Within r2SCAN+rVV10, a free-standing (101) film of 5 cation layers cut from tetragonal (P42/nmc) ZrO2 (indexed on a 3.6 × 3.6 × 5.2 Å cell, with 3 NH3 taken up on each face per 45 Å² cell) (remark: not checked against measurements) is found to have a mean Bader charge of NH3 bound to 1 cation (at the surface) of 0.02 e.